Simulation summary

[r2SCAN on r2SCAN+rVV10 geometries] a free-standing (010) film of 6 cation layers cut from monoclinic (P21/c) HfO2, with 1 HCl taken up on each face per 26 Å² cell (remark: not checked against measurements; sensitive to the arrangement of H): magnitude of the vacuum-level step across the film = 0.00 eV
[r2SCAN on r2SCAN+rVV10 geometries] a free-standing (-111) film of 5 cation layers cut from monoclinic (P21/c) Hf0.5Zr0.5O2, Hf and Zr in alternate planes, with 2 × (O replaced by NH) on each face per 44 Å² cell (remark: not checked against measurements; sensitive to the arrangement of H): magnitude of the vacuum-level step across the film = 0.02 eV